With GGA-PBEsol, we obtain for Al2GaNP2 (P3m1, trigonal) a cell volume per atom of 17.1 Å³ per atom.
Calculations on Al2InGaO6 (R3, rhombohedral) with r²SCAN yield a cell volume per atom of 9.7 Å³ per atom.